DFT results

formula & symmetry & system & theory & result \\
\hline
ordered Hf0.5Ti0.5N & #12 & - & DFT-PBE & electronic density of states near the Fermi level (within about 0.4 eV) 0.390 states/eV per atom \\
TiAlW4 & Cmme & 2 + 2 superlattice & DFT-PBEsol & electronic density of states near the Fermi level (within about 0.4 eV) 0.706 states/eV per atom \\
RuCo4 & #12 & - & optB86b-vdW & electronic density of states near the Fermi level (within about 0.4 eV) 1.522 states/eV per atom; spin polarization near the Fermi level -18.29 %; highest spin moment of any atom 1.332 μB \\
ordered Hf0.5Zr0.5VSiGe & #25 & superlattice, 1/1 stacking & WC & electronic density of states near the Fermi level (within about 0.4 eV) 0.788 states/eV per atom \\
Ag2In5Sn & #99 & - & DFT-PBEsol & electronic density of states near the Fermi level (within about 0.4 eV) 0.382 states/eV per atom \\
VW & P4/mmm & 3 + 3 superlattice & DFT-PBE & electronic density of states near the Fermi level (within about 0.4 eV) 0.855 states/eV per atom; direction-averaged Drude plasma frequency 6.434 eV; intraband plasma energy for polarisation parallel to the basal plane 6.671 eV; c-axis unscreened plasma energy 5.931 eV; directionally averaged resistivity–mean free path product 6.955 10⁻¹⁶ Ω m²; bulk resistivity × MFP, basal plane 6.320 10⁻¹⁶ Ω m² \\
Li2CuHgSb2 & #156 & superlattice, 2/2 stacking & PBE+D3(BJ) & electronic density of states near the Fermi level (within about 0.4 eV) 0.289 states/eV per atom \\
TiTaSi4 & #22 & - & revPBE & electronic density of states near the Fermi level (within about 0.4 eV) 0.286 states/eV per atom \\